Simulation summary

short-circuited W(110)/Hf₀.₅Zr₀.₅O₂(001)/W(110) capacitor with a polar Pca2_1 film, 8 cation planes thick, ordered alloy, bcc W strained to fit the film, abrupt single-domain model, polarization counted from cubic fluorite, with Pt in place of the metal of the electrode's first plane at its top interface, at the bottom electrode by TASK on r2SCAN+rVV10 geometries (remark: the same calculation in r2SCAN+rVV10 missed its lab check; an electrode reconstructed; includes any change in the interface's bonding) => switching-induced shift of the electron injection barrier (P away from minus toward the electrode) -0.32 eV
amorphous Ga-Zn oxide (Ga:Zn = 1:5), O atom (bonded to 5 Zn; 2.42 Å from the defect) at an O vacancy holding one H (charge +1; as H on metal; the missing O was bonded to 4 Zn; nearest metals Zn at 1.9 Å, Zn at 2.0 Å, Zn at 2.0 Å, Zn at 2.4 Å and Zn at 3.1 Å) by LAK on r2SCAN geometries (remark: such values missed their lab check; a learned potential made the glass) => nuclear quadrupole coupling constant C_Q of ¹⁷O 1.37 MHz
bare wurtzite ZnO(10-10), ordered monolayer of the thiol C11H24S (R-SH → RS* + H*, R = undecyl, H* on a surface anion) by optB88-vdW on rev-vdW-DF2 geometries (remark: this kind of calculation missed its lab check) => grafting density giving the lowest per-molecule energy (of 2.98, 3.98 and 4.47) 2.98 molecules/nm²
GB diffusion of Co in bcc Nb (along the Σ5(310)[001] STGB) by DFT (PBEsol) (remark: the same calculation in r2SCAN missed its lab check; metastable, as the host can rebuild around the defect) => Co interstitial(cy) migration barrier along [001] 0.13 eV, Co interstitial(cy) migration barrier along [13̄0] 0.13 eV
the reaction Rh(EtCp)(CO)2(g) + 0.4565 (CH3)3CNH2(g) → Rh(s) + 1.196 cyclo[C(CHCH3)CHCHCHCH](g) + 2 HCHO(g) + 0.4565 HCN(g) by ωB97M(2) with measured sublimation enthalpies (remark: the same calculation in ωB97M-V missed its lab check) => Δ_rH(298 K) 3.85 eV
formation of GeCl₃SiHCl₂ from GeCl₄ and SiHCl via gas-phase insertion by CCSD(T)//ωB97X-D3(BJ) (remark: the same calculation in ωB97M-V missed its lab check on activation energies; its basis overbinds saddles with such heavy atoms, so the barrier is probably too low) => enthalpy of activation at 298 K (singlet pathway, from separated reactants) 11.1 kJ/mol
tetragonal MoSi₂ (moly disilicide) [I4/mmm, tetragonal], freestanding (110) thin film (t = 2.94 nm), slab of 13 atomic layers, ordered H adlayer (5.6 atoms/nm²) on the top surface by PBEsol on rescaled r2SCAN geometries => DOS at E_F per conductor atom 0.190 states/(eV atom)
adsorbate-free GaN(101̄0), ordered monolayer of the phosphonic acid C11H25O4P (R-PO(OH)2 → RPO3H* + H*, R = 11-hydroxyundecyl, H* on a surface anion), packing density 2.43 molecules/nm², 2 per supercell by optB88-vdW on rev-vdW-DF2 geometries (remark: this kind of calculation missed its lab check; such changes were mostly too negative; protons moved, so the layer isn't quite the equation's product) => Φ_coated − Φ_uncoated (step in E_vac at zero band bending) 1.80 eV
Ga₂O₃ (amorphous), O atom (bonded to 3 Ga; 3.61 Å from the defect) at an O vacancy holding one H (charge +1; as H on metal; the missing O was bonded to 3 Ga; nearest metals Ga at 1.8 Å, Ga at 2.2 Å, Ga at 2.3 Å, Ga at 3.1 Å and Ga at 3.6 Å) by r2SCAN meta-GGA (remark: not checked against measurements; a learned potential made the glass; without the cell's charged background, about 0.2 eV higher per unit of positive charge; with the core hole its sign may differ) => initial-state chemical shift of the O 1s binding energy from its mean in the defect-free film -0.46 eV, initial-state O 1s core-level shift (CLS) from the same atom's binding energy in the pristine structure -0.09 eV
alpha-aluminium oxide, vacancy-Ca pair (Vac_{O}–Ca_{Al}), charge 0, spin 1/2, about C1 symmetry, nucleus: Al with 5 O at 1.80 to 1.97 Å, 2.91 Å from the atom with the most spin by PBEsol on HSE06 geometries (remark: the isotropic part lacks core polarization) => a_iso(²⁷Al) 93.2 MHz, ²⁷Al dipolar hyperfine coupling b (A_∥ = a_iso + 2b) 10.3 MHz
(0001) surface of α-quartz SiO₂ with 9.7 F per nm², then 4.2 HF per nm² adsorbed, reaction HF(g) → HF(surface, split or whole), 1.44 nm² supercell by HSE06//r2SCAN+rVV10 (remark: not checked against measurements; a rebuilt layer, which a real surface needn't reach) => avg. reaction energy, zero to current coverage -0.46 eV, mean ΔE_rxn from 2.8 nm⁻² up to this coverage -0.50 eV
amorphous InGaZnO₄ with 6.9 OH groups/nm², Hf atom (in C12H33HfN4; bonded to 4 N, and to 2 O of the surface) of reacted Hf(NEtMe)4 (turned into C12H33HfN4 (with H from the slab, on Ga and O)), coverage 0.43 × 10¹⁴ cm⁻² by r2SCAN on r2SCAN+rVV10 geometries (remark: one small patch, and a learned potential made the glass; the surface is metastable, as it has a lower form; other products may be lower) => Bader atomic charge q(Hf) in the electronic ground state 2.51 e, Bader atomic charge q(Hf) in the core-hole final state, hole charge counted 2.54 e, Bader electron gain ΔN of the adsorbate in response to core ionization (overestimates the transferred charge) 0.32
cubic Ni₃Si (trinickel silicide) [Pm3̄m, cubic], diffusion of interstitial vanadium by PBEsol on r2SCAN geometries (remark: not checked against measurements) => in-plane migration barrier, (010) plane 0.82 eV, upper bound on the 3D migration barrier 1.04 eV, solution energy at the highest saddle point, relative to bulk V 4.87 eV
zinc-blende SiGe [F-43m], Fe on Si's site, an ordered alloy, charge -2, spin 2, about Td symmetry, nucleus: Si with 4 Ge at 2.38 to 2.40 Å, 3.94 Å from the atom with the most spin, mean of 12 alike by HSE06 hybrid DFT => spin density integrated over the atom's Voronoi cell 0.025 electrons, net s-electron spin within the atom's projector augmented-wave sphere 0.002 electrons, N_p↑ − N_p↓ in the atom's PAW sphere 0.008 electrons, N_d↑ − N_d↓ in the atom's PAW sphere 0.002 electrons
hydroxylated monoclinic HfO2(-111), with 2.3 terminal OH and 2.3 bridging OH per nm², after adding 6.1 HF per nm², one impact of a neutral 25 eV Ar atom, normal incidence (θ = 0°), target point 0.1 Å from the highest Hf atom, passing 1.56 Å from H 0.9 Å above the top and 1.62 Å from H 0.8 Å above the top, slab held at 0 K, depth below the uppermost host atom (negative values above it) by r2SCAN molecular dynamics (remark: the total energy wasn't well conserved; one trajectory, not a mean) => kinetic energy of the target slab 42.8 fs into the simulation 16.05 eV, kinetic energy of the target slab 58.7 fs into the simulation 16.40 eV, kinetic energy of the target slab 96.1 fs into the simulation 9.53 eV, kinetic energy of the target slab 160.9 fs into the simulation 8.11 eV, kinetic energy of the target slab 282.1 fs into the simulation 7.96 eV, kinetic energy of the target slab 362.7 fs into the simulation 6.46 eV
amorphous phase of In₂O₃, reaction In-O + NH3 → In-NH2 + H-O of one molecule with one In-O bond, for one 2.21 Å bond chosen for a low-energy transition state, attacked In bonded to 5 O, leaving O bonded to 4 In at 86°, 94° and 146° to that bond by r2SCAN+rVV10 (remark: this method missed its lab check on reaction energies; a learned potential made the glass; other bonds change too; the search is unsure in glasses with a metal; counted from a lower form of the glass) => reaction energy relative to the gas-phase molecule and the pristine glass (negative = exothermic) 0.55 eV